Simulation summary

Task: estimate the DFT (PBE) result for silicon at the antimony position (SiSb) in a sheet of Sb2Te3 (5.56% Si).
Answer: geometric thickness (center to center of the outermost atoms) 7.444 angstrom, mean dopant–neighbour distance over the 6 closest atoms 2.895 angstrom and per-atom area change ΔA/A0 -1.131 %

Q: What does r2SCAN meta-GGA give for a neutral S vacancy (next to 2 Hf and 1 Sn) in a sheet of Hf3SnSe2S6 (36-atom cell)?
A: The geometric thickness (center to center of the outermost atoms) is 3.521 angstrom, the average outward displacement of the defect's nearest neighbors is 0.196 angstrom and the max. displacement of host atoms is 0.500 angstrom.

Q: What does r2SCAN meta-GGA give for Sn substituting for Sb in a sheet of MnSb2F12 (25% Sn)?
A: The geometric thickness (center to center of the outermost atoms) is 7.615 angstrom, the mean dopant–neighbour distance over the 6 closest atoms is 2.024 angstrom and the per-atom area change ΔA/A0 is -3.302 %.

Q: What does rev-vdW-DF2 give for neutral selenium on the germanium site (SeGe) in a sheet of GeSb2Se4 (28-atom cell)?
A: The geometric thickness (center to center of the outermost atoms) is 10.60 angstrom, the average outward displacement of the defect's nearest neighbors is 0.290 angstrom and the max. displacement of host atoms is 0.300 angstrom.

Q: What does DFT (PBE) give for a (101)-oriented film of H2Ti (about 8 Å thick, with Cl for the outermost H)?
A: The geometric thickness (center to center of the outermost atoms) is 8.559 angstrom and the nearest-neighbour separation between a substitutional atom and the host film is 2.424 angstrom.

Task: estimate the r2SCAN meta-GGA result for a neutral selenium-site vacancy (VSe) in a sheet of SSeZr (36-atom cell).
Answer: geometric thickness (center to center of the outermost atoms) 3.455 angstrom, average outward displacement of the defect's nearest neighbors 0.408 angstrom and max. displacement of host atoms 0.411 angstrom

Q: What does DFT (PBE) give for neutral sulfur on the tungsten site (SW) in a sheet of MoS4W (36-atom cell)?
A: The geometric thickness (center to center of the outermost atoms) is 3.157 angstrom, the average outward displacement of the defect's nearest neighbors is 0.067 angstrom and the max. displacement of host atoms is 0.111 angstrom.

Q: What does DFT (PBE) give for chlorine at the selenium position (ClSe) (6-fold site) in a sheet of Bi2Se3 (under +1% of biaxial strain in its plane, 4.76% Cl)?
A: The geometric thickness (center to center of the outermost atoms) is 6.988 angstrom, the mean dopant–neighbour distance over the 6 closest atoms is 3.206 angstrom and the per-atom area change ΔA/A0 is 0.000 %.

Task: estimate the DFT (PBEsol) result for neutral tellurium on the lead site (TePb) in a sheet of CPbSiTe (36-atom cell).
Answer: geometric thickness (center to center of the outermost atoms) 4.426 angstrom, average outward displacement of the defect's nearest neighbors -0.130 angstrom and max. displacement of host atoms 0.223 angstrom

Task: estimate the DFT (PBEsol) result for a neutral selenium-site vacancy (VSe) in a sheet of Ga2SSe (32-atom cell).
Answer: geometric thickness (center to center of the outermost atoms) 4.948 angstrom, average outward displacement of the defect's nearest neighbors -0.276 angstrom and max. displacement of host atoms 0.376 angstrom

Task: estimate the DFT (PBEsol) result for neutral sulfur on the selenium site (SSe) in a sheet of Ge2SSe (36-atom cell).
Answer: geometric thickness (center to center of the outermost atoms) 2.561 angstrom, average outward displacement of the defect's nearest neighbors -0.033 angstrom and max. displacement of host atoms 0.095 angstrom

Q: What does DFT (PBE) give for a neutral hafnium-site vacancy (VHf) (site 4 of 4) in a sheet of Hf6SSe14Ta2Te (24-atom cell)?
A: The geometric thickness (center to center of the outermost atoms) is 3.521 angstrom, the average outward displacement of the defect's nearest neighbors is 0.070 angstrom and the max. displacement of host atoms is 0.188 angstrom.

Task: estimate the DFT (PBE) result for a neutral selenium-site vacancy (VSe) in a sheet of HfSSe (36-atom cell).
Answer: geometric thickness (center to center of the outermost atoms) 3.240 angstrom, average outward displacement of the defect's nearest neighbors 0.376 angstrom and max. displacement of host atoms 0.377 angstrom

Q: What does r2SCAN meta-GGA give for Sb substituting for P in a sheet of P (5.56% Sb)?
A: The geometric thickness (center to center of the outermost atoms) is 1.633 angstrom, the mean dopant–neighbour distance over the 3 closest atoms is 2.543 angstrom and the per-atom area change ΔA/A0 is 2.663 %.

Task: estimate the DFT (PBEsol) result for neutral germanium on the tin site (GeSn) (next to 3 S and 3 Se) in a sheet of GeS2Se4Sn2 (27-atom cell).
Answer: geometric thickness (center to center of the outermost atoms) 3.175 angstrom, average outward displacement of the defect's nearest neighbors -0.117 angstrom and max. displacement of host atoms 0.143 angstrom

Q: What does DFT (PBE) give for neutral tellurium on the antimony site (TeSb) in a sheet of BiSbTe3 (20-atom cell)?
A: The geometric thickness (center to center of the outermost atoms) is 7.627 angstrom, the average outward displacement of the defect's nearest neighbors is 0.116 angstrom and the max. displacement of host atoms is 0.402 angstrom.